| Formula | Symmetry | System | Method | Remark | Result |
|---|---|---|---|---|---|
| intermetallic MgPd2In3 | Fd-3m | - | DFT (r2SCAN) | - | formation energy per atom -0.45 eV atom⁻¹ |
| intermetallic Zr4PtGa | P4/mcc | (211)-oriented surface | DFT (r2SCAN) | - | ΔE_ads of undissociated H2O at the r²SCAN level -1.11 eV |
| LaScGe (lanthanum scandium germanide) | I4/mmm | - | DFT (r2SCAN) | - | surface energy γ of the lowest-energy face in its most stable termination 0.63 J m-2; work function of the most stable termination of the lowest-energy surface 2.27 eV |
| V4Ge2C | P-62m | (11-20)-oriented surface | DFT (r2SCAN) | on the VGe side of (11−20), O next to V, H to Ge and V | energy of dissociatively adsorbed H2O with adjacent fragments, using the r²SCAN functional -2.17 eV |